[DFT (LDA)] wz-ZnO with a cation-site Cd concentration of 8.33%, biaxially strained (+1%) (0001) film, single Zn44Cd4O48 SQS, coherent polarization reversal through the layered hexagonal phase (remark: not checked against measurements): energy barrier to polarisation reversal, ΔEb = 209.5 meV per formula unit, energy difference between the reversed and initial states at fixed dopant positions = 0.0 meV per formula unit, Ps = ΔP/2 along the c axis = 81.6 μC/cm²